First-principles data

Pb4Sn2S3Te3 in P3m1
functional: HSE06
calculated minimum vertical band gap: 0.620 eV